First-principles data

HfAl2SrO6 [Imm2, #44] by PBE -> lattice constant a 5.384 Å, lattice constant b 7.528 Å, lattice constant c 5.265 Å, density 6.475 g/cm³, mean distance to the nearest neighbour 1.976 Å, shortest distance from Sr to its first shell of neighbours 2.319 Å